r²SCAN gives Ti2W2AlC3 (P3m1) (+1% biaxial strain in the (0001) plane) a lattice constant a of 3.078 Å, a lattice constant c of 23.56 Å, a density of 9.045 g/cm³, a mean distance to the nearest neighbour of 2.219 Å, a shortest distance from Al to its first shell of neighbours of 2.778 Å and a longest distance from Al to its first shell of neighbours of 3.078 Å.